crystal	space group	functional	result
orthorhombic Fe<sub>2</sub>Co<sub>2</sub>Pt<sub>3</sub>	Cmmm	r²SCAN+SOC	magneto-crystalline anisotropy energy density K<sub>MCA</sub> 4.49 MJ/m³; MAE 0.65 meV per magnetic atom; μ₀H_K 7.9 T; magnetic hardness parameter 1.67; theoretical maximum energy product 405 kJ/m³
cubic MnFeIrAl	F-43m	r²SCAN+SOC	magneto-crystalline anisotropy energy density K<sub>MCA</sub> -3.46 MJ/m³; MAE -0.57 meV per magnetic atom